DFT results

Cd3Hg2S4Te (Imm2), at 1 GPa
functional: hybrid DFT (HSE06)
calculated bandgap: 0.75 eV

tetragonal Ca2AgAl7 (#115), on the lattice of La2AgAl7
functional: OFR2
electronic DOS in a window of about ±0.2 eV centered on the Fermi energy: 0.255 states/eV per atom

Ba2AlNbO6 (Fm-3m), -2.4% uniaxial strain along [111]
functional: DFT (r2SCAN)
static dielectric constant ε0: 25.3

tetragonal SrCaMo2O8 (#82)
functional: PET-OMAD-S (machine-learned potential)
volume per atom: 13.6 A^3/atom